We ran transition-state theory on ωB97M-V//r²SCAN+rVV10 on the reaction Si-H* + RuCpEt(CO)2 → Si-RuEt(CO)2* + CpH (RuCpEt(CO)2 = dicarbonyl(cyclopentadienyl)(ethyl)ruthenium) on Si(100)-(2×1) with two H per dimer, one on each dimer atom (1.18 nm² slab cell, gas phase at 10 Pa) (remark: not checked against measurements) and found that its activation energy from the local Arrhenius slope for gaseous product desorption at 250 °C is 0.75 eV and its log10 k_des (k_des in s⁻¹) for the gaseous product at 250 °C is 10.5.

We ran LAK on r²SCAN geometries on an O atom (neighbours Zn at 2.05 Å (which has 4 O), In at 2.12 Å (5 O), In at 2.18 Å (3 O), In at 2.22 Å (6 O); 2.9 Å from the defect) at an O vacancy holding one H (charge 0; as H on metal; the missing O was bonded to 3 In and 1 Ga; nearest metals Ga at 1.9 Å, In at 2.3 Å, In at 2.5 Å, In at 2.8 Å and In at 2.9 Å) in amorphous InGaZnO4 of low density (5.53 g/cm³) (remark: not checked against measurements; a learned potential made the glass; this form is never the stable one in HSE06) and found that its ¹⁷O isotropic hyperfine coupling constant is -50.6 MHz, its principal value of A(¹⁷O) with the smallest magnitude is -39.1 MHz, its ¹⁷O hyperfine principal value (intermediate in magnitude) is -39.3 MHz and its oxygen-17 principal hyperfine parameter A of largest magnitude is -73.3 MHz.

When c-boron nitride is calculated with HSE06 (partly with r²SCAN force constants) + 3- and 4-phonon and isotope scattering (remark: not checked against measurements), the mode-averaged phonon scattering rate at 300 K for a frequency of 3 THz is 5.3 ns⁻¹, the mode-averaged phonon scattering rate at 300 K for a frequency of 4 THz is 7.9 ns⁻¹, the mode-averaged phonon scattering rate at 300 K for a frequency of 6 THz is 16 ns⁻¹, the mode-averaged phonon scattering rate at 300 K for a frequency of 8 THz is 23 ns⁻¹, the mode-averaged phonon scattering rate at 300 K for a frequency of 12 THz is 36 ns⁻¹ and the mode-averaged phonon scattering rate at 300 K for a frequency of 16 THz is 65 ns⁻¹.

We ran r2SCAN on S substituting for Si at the coincidence interface of Si-terminated CoSi2(111) with N-terminated WC-type TaN(0001) (one solute atom per 0.86 nm², matched at 7:12 surface cells, rotated by 10.9°, TaN strained by -2.2% and -2.2%) (remark: not checked against measurements; an idealized interface, with no sites tried inside the TaN; a lower structure may exist; the clean interface may be only metastable) and found that its segregation energy at the most stable site, relative to a substitutional site in bulk CoSi₂ (negative = favorable segregation) is -0.64 eV.

We ran ωB97M-V//r²SCAN+rVV10 on tricarbonyl(cycloheptatriene)molybdenum adsorbed on a full inhibitor layer of (dimethylamino)trimethylsilane (bound by SiMe3(NMe2) + H* → SiC3H9* + C2H7N; 2.8 per nm²) on non-crystalline SiO₂ with 4.1 surface OH groups per square nanometer (1.45 nm² surface unit cell) (remark: not checked against measurements; one patch of a glass that a learned potential made; the slab has a lower form) and found that its non-dissociative adsorption energy (negative if bound) is -0.69 eV.

We ran optB88-vdW//rev-vdW-DF2 on the reaction Al(N(CH3)2)Cl* → AlCl* + N(CH3)2* on Al-terminated RuAl(100) (remark: this method puts whole depositions too far uphill) and found that its ΔEr (each adsorbed species calculated separately) is 0.72 eV.

When magnesium-doped Hf₀.₅Zr₀.₅O₂, monoclinic P21/c polymorph, 6.25% cation-site substitution, 3.12% of O sites vacant as compensation (film constrained in plane to the (111) net of the polar phase, biaxially strained by +2%, own lowest-energy orientation, alloy modeled by one Hf₁₅Zr₁₅Mg₂O₆₂ SQS) is calculated with PBEsol (remark: not checked against measurements), the εr^S (static, mean) is 20.5, the out-of-plane static permittivity at fixed strain, long axis about 55° and twofold axis about 55° from the film normal, with the normal inside the obtuse monoclinic angle is 19.9, the tr(ε∞)/3 is 5.12, the ε_min^S (static, smallest principal value) is 17.5, the intermediate principal component of the static permittivity tensor (clamped) is 20.9 and the maximum principal static dielectric constant, strain-clamped is 23.1.

When a Cl atom (in C3H7Cl2Si; bonded to Si, and to Ru of the surface; one of 2 alike) of reacted Si(nPr)Cl3 (split into C3H7Cl2Si (on Ru) and Cl (on Ru)) on uncovered (0001) face of ruthenium (adsorbate coverage of 0.99 per nm²) is calculated with r²SCAN ΔSCF on r²SCAN+rVV10 geometries (remark: not checked against measurements; other products may be lower), the core-level Cl 2p3/2 binding-energy shift (relative to Cl bonded to Si in gaseous Si(nPr)Cl3, after adding the adsorbate-free surface's work function) is -1.96 eV, the initial-state part of the Cl 2p3/2 shift (relative to Cl bonded to Si in gaseous Si(nPr)Cl3, after adding the adsorbate-free surface's work function) is 0.91 eV and the final-state (screening) part of the Cl 2p3/2 shift (relative to Cl bonded to Si in gaseous Si(nPr)Cl3, after adding the adsorbate-free surface's work function) is -2.87 eV.

When HMo (space group P6₃/mmc) is calculated with r²SCAN+rVV10//rev-vdW-DF2 (remark: not checked against measurements), the enthalpy of formation at 298 K from solid Mo and H₂ gas at 1 bar (harmonic approximation) is -0.019 eV per atom.

When H2 adsorbed on a full inhibitor layer of acetic acid (bound by AcOH + OH* → C2H3O2* + H2O; 4.5 per nm²) on m-ZrO₂(-111) hydroxylated with 4.5 bridging OH nm⁻² (1.33 nm² surface unit cell) is calculated with transition-state theory on ωB97M-V//r²SCAN+rVV10 (remark: r2SCAN+rVV10 missed its lab check on layers' densities and losses), the Arrhenius E_des for intact molecular desorption at 250 °C is 0.15 eV, the log10 of the first-order rate constant for molecular desorption in s⁻¹ at 150 °C is 12.2, the log10 of the first-order rate constant for molecular desorption in s⁻¹ at 250 °C is 12.5, the log10 of the first-order rate constant for molecular desorption in s⁻¹ at 350 °C is 12.7 and the log10 of the first-order rate constant for molecular desorption in s⁻¹ at 450 °C is 12.9.

When the gas-phase reaction AlMe2(OiPr) + HF → AlMeF(OiPr) + CH4 is calculated with PBE0-D3(BJ), the ΔrH(298 K) is -182.0 kJ mol⁻¹ and the reaction entropy ΔSr (298 K, 1 bar) is -17 J/(mol K).

We ran HSE06-D3(BJ)//r²SCAN+rVV10 on the reaction [C5H13O2Si]* + Ru(tmm)(CO)3 → [C5H13O2Si]Ru(tmm)(CO)2* + CO (Ru(tmm)(CO)3 = tricarbonyl(trimethylenemethane)ruthenium) at a full inhibitor layer of trimethoxy(propyl)silane (bound by Si(nPr)(OMe)3 + H* → SiC5H13O2* + CH4O; 2.5 per nm²) on non-crystalline HfO₂ with 6.7 surface OH groups per square nanometer (1.19 nm² surface unit cell) (remark: not checked against measurements; one patch of a glass that a learned potential made) and found that its apparent barrier (transition state vs. separated reactants) is 1.37 eV, its Ea from the adsorbed state is 1.89 eV, its reaction energy to the adsorbed products, relative to the separated reactants is 1.18 eV and its E(separated products) − E(separated reactants) is 1.19 eV.

When the reaction Ru(chd)(CO)2* + H2 → RuH(CO)2(chd·H)* (and then RuC8H10O2 leaves to the gas) on amorphous Si3N4 with 4.3 NH2 and 4.3 NH per nm², carrying the product of Ru(chd)(CO)3 → Ru(chd)(CO)2* + CO (1.16 nm² slab cell, gas phase at 10 Pa) is calculated with transition-state theory on HSE06-D3(BJ)//r²SCAN+rVV10 (remark: not checked against measurements; an upper limit; its edge-sharing tetrahedra may be unusually reactive; one patch of a glass that a learned potential made; the slab has a lower form), the log10(net TOF / s⁻¹) at 150 °C, without competing reactions is -4.9, the log10(net TOF / s⁻¹) at 250 °C, without competing reactions is -3.3, the log10(net TOF / s⁻¹) at 350 °C, without competing reactions is -2.1 and the log10(net TOF / s⁻¹) at 450 °C, without competing reactions is -1.3.

We ran r²SCAN + transition-state theory with r²SCAN vibrations on V_Al-V_W divacancy in Al₅W (space group P6₃22) (remark: this method missed its lab check on diffusion in compounds; a lower path may exist; uses lower magnetic states in which it wasn't relaxed) and found that its lg D of the defect itself, ⊥ c, 300 °C, D in cm² s⁻¹ is -34.4.

We ran r2SCAN on Li on Al's site paired with one Al vacancy in Al3Li (space group Pm-3m) (remark: this method missed its lab check on diffusion in compounds) and found that its migration energy is 0.78 eV and its activation energy for diffusion (formation + migration), stoichiometric crystal at 300 °C is 1.89 eV.

We ran PBEsol on rescaled r²SCAN geometries on the point defect Hᵢ in tantalum hemicarbide (space group P-3m1) (P_H₂ = 1 bar, solid solution only, compounds not considered) (remark: not checked against measurements; beyond the dilute limit, so only a formal value) and found that its log10 of the hydrogen solubility (atoms per host atom) at 100 °C is 2.7, its log10 of the hydrogen solubility (atoms per host atom) at 400 °C is -0.1 and its log10 of the hydrogen solubility (atoms per host atom) at 800 °C is -1.4.

When interstitial H in amorphous In-Ga-Zn oxide (In:Ga:Zn = 2:3:1) (174-atom sample no. 6, Fermi level at the conduction band minimum, against ½H2) is calculated with HSE06 (relaxed in HSE06) (remark: a learned potential made the glass; not checked against measurements), the E_f at the most stable site (q = +1) is -0.91 eV and the formation energy E_f at the most favorable site for charge -1, with the -1 state restricted to the hydride is 0.30 eV.

We ran HSE06 + transition-state theory with a kT/h prefactor on O vacancy in the vicinity of the a-InGaZnO₄/a-Al₂O₃ interface (2.4 Å into the amorphous InGaZnO4 from interface 1, total charge +2, reaction: H in the O vacancy + H on a nearby anion → the vacancy + H2) (remark: one path at one site in one model; not checked against measurements) and found that its log10 of the ZPE-corrected reverse rate constant in s⁻¹ at 125 °C is 9.9 and its log10 of the ZPE-corrected reverse rate constant in s⁻¹ at 400 °C is 11.4.

We ran r²SCAN+rVV10 on the band of the rock of CH3 bonded to Si (mixed with the antisymmetric Si-C stretch of CH3 bonded to Si; the 2nd highest in wavenumber of 3 such; 2 modes per cell) at the reacting site after the step O-H* + SiMe3(NMe2) → O-SiMe3* + HNMe2 on (0001)-oriented SiC (4H polytype) with one OH bonded to each uppermost silicon atom (1.0 nm² supercell) (remark: an idealized termination; the product may have lower forms) and found that its proportion of the band due to the named motion is 68 %.

We ran CCSD(T)//ωB97X-D3(BJ) on the gas-phase dissociative ionization e⁻ + SiMe2I → SiMe2⁺ + I + 2 e⁻ (remark: not checked against measurements) and found that its 0 K thermochemical limit for the reaction is 10.09 eV.

When a surface Mo atom (bonded to 10 Mo, and to N of the adsorbate; level with the adsorbate-free surface's top heavy atom; one of 2 alike) beside intact adsorbed NO on bare Mo(110) (coverage 0.89 per nm²) is calculated with RPBE ΔSCF on r²SCAN+rVV10 geometries, the EB(Mo 3d5/2) (EF = 0, calibrated to one experimental line) is 227.75 eV and the ΔEB(Mo 3d5/2) relative to the substrate line is -0.15 eV.

When r-TiO₂ (rutile phase) ((001) film coherently strained to MoO₂, space group I-4, ideal rutile axes with a ≤ b) is calculated with r²SCAN+rVV10 (remark: this method missed its lab check; r2SCAN+rVV10 missed a lab check of how strain shifts anatase's soft mode; undoped rutile TiO2 comes out much too soft), the polar soft-mode frequency ωSM along a is 133 cm-1, the soft-mode frequency (E ∥ b) is 133 cm-1, the soft phonon frequency for polarization along c is 199 cm-1, the soft-mode dielectric strength normalised to the sum over all polar phonons (E ∥ a) is 0.51, the relative contribution of the soft mode to the lattice dielectric constant along b is 0.51 and the soft-mode fraction of the ionic dielectric tensor component ε_ion,cc is 0.67.

We ran TASK on interstitial-type O defect near the boundary of non-crystalline Al₂O₃ on non-crystalline InGa₃Zn₂O₈ (0.9 Å into the amorphous InGa3Zn2O8 from interface 2, bonded to 1 Al + 1 In + 1 O at charge +2, bonded to 1 Ga + 1 In + 1 Zn at charge -2) (remark: one site in one model; one charge is only metastable; the glass itself may hold the carrier; the same calculation in HSE06 missed its lab check) and found that its Fermi level above the amorphous InGa₃Zn₂O₈ VBM at which charge states +1 and 0 have equal formation energy is -0.25 eV.

When the reaction Al-O + HF → Al-F + H-O of one molecule with one Al-O bond in Al₂O₃ in the amorphous state (attack on the Al of an AlO5 unit at one 1.85 Å bond chosen for a low saddle point, leaving O shared by 3 Al at 92° and 145° to that bond) is calculated with r²SCAN+rVV10 (remark: barely checked against measurements; a learned potential made the glass; probably about 0.2 eV too low, to judge by coupled cluster on molecules; the search is unsure in glasses with a metal; the attacked bond doesn't fully break), the transition state energy ETS (referenced to the free gas and pristine glass) is -0.50 eV and the reaction barrier measured from the molecule's most stable state beside the bond is 0.06 eV.